Q: What does r²SCAN give for an O atom (bonded to 1 Ga and 3 Zn; 2.90 Å from the defect) at an O vacancy holding one H (charge -1; as H on metal; the missing O was bonded to 3 In and 1 Zn; nearest metals Zn at 1.7 Å, In at 2.0 Å, In at 2.3 Å, In at 2.3 Å and Zn at 3.0 Å) in amorphous InGaZnO4 (remark: such values missed their lab check; a learned potential made the glass; it may ionize in a larger cell; metals trap two of the electrons, and in HSE06 such forms are almost never as stable as charge +1)?
A: The ¹⁷O quadrupole coupling constant (C_Q) is 2.23 MHz and the quadrupolar asymmetry is 0.75.